When the first saddle point on the reaction path for Ga–N bond rupture by H<sub>3</sub>PO<sub>4</sub> in water-solvated Ga(NH<sub>2</sub>)<sub>2</sub>(NH<sub>3</sub>)-NHGa(NH<sub>2</sub>)<sub>2</sub>(NH<sub>3</sub>) (cluster model for GaN) (3 further explicit waters, etchant at 1 mol/L, a path on which the metal first binds the new group; at this point: Ga-O forms) is calculated with B3LYP-D4/C-PCM, the Ga–N(leaving group) distance is 1.988 Å, the imaginary frequency (absolute value) is 74 1/cm, the length of the forming Ga–O bond is 2.854 Å and the angle between the incoming and leaving groups at the reaction center is 78 degrees. When the first transition state in the aqueous cleavage of the Ga-N bond of Ga(OH)2(H2O)-NHGa(OH)2(H2O) (a cluster model of GaN) by oxalic acid (3 further explicit waters, etchant at 1 mol/L, a path on which the metal first binds the new group; at this point: Ga-O forms and H transfer) is calculated with B3LYP-D4/C-PCM, the Ga–N(leaving group) distance is 2.004 Å, the imaginary frequency (absolute value) is 98 1/cm, the length of the forming Ga–O bond is 2.265 Å and the angle between the incoming and leaving groups at the reaction center is 80 degrees.